Simulation summary

formula & symmetry & system & method & remark & lowest optical phonon frequency at Γ (imaginary shown as negative) [1/cm] \\
\hline
SnGeO$_4$ & Cmmm & -2% equibiaxial strain in (001) & DFT (LDA) & - & 115.2 \\
Zn$_3$SeTe$_2$ & C2/m & - & PET-MAD-S 1.6 (machine-learned potential) & - & -73.19 \\
NiSb2 & Pnnm & +0.8% biaxial strain in the (010) plane & DFT (r2SCAN) & - & 86.69 \\
TaRuAlCo & Pmmm & - & PET-OMat-S (machine-learned potential) & - & 136.9 \\
PtPdCl$_8$ & Imm2 & - & RPBE & - & 24.46 \\
TiMoCo$_4$ & F$\bar{4}$3m & - & PET-OMat-S (machine-learned potential) & - & -76.88 \\
epsilon-indium monoselenide & P$\bar{6}$m2 & - & r2SCAN+rVV10 & - & 18.22 \\
MgZnSn$_2$Sb$_4$ & I$\bar{4}$ & - & MACE-MPA-0 (machine-learned potential) & - & 39.55 \\
PNbS$_4$ & I$\bar{4}$ & +2% equibiaxial strain in (001) & SevenNet-l3i5 (machine-learned potential) & - & 67.52 \\
cubic perovskite potassium nickel trifluoride & Pm$\bar{3}$m & under biaxial strain of +1.5% in the (001) plane, other dimensions fixed & PBEsol+U & not the ground state & 114.9 \\
2H-MoTe2 & P63/mmc & +2% uniaxial strain along [11-20] & r2SCAN+rVV10 & - & 22.95 \\
germanium (Ge) & - & 2D sheet & PET-MAD-S 1.6 (machine-learned potential) & - & -109.5 \\